Formula; Space group; System; Functional; Remark; Result
ordered Mg0.5Zn0.5S0.5Se0.5; Pm; -; DFT-LDA; -; E_form -1.06 eV per atom
W2S3Se; Cm; sheet, 1 layer; r2SCAN+rVV10; doubtful; ionisation energy 5.93 eV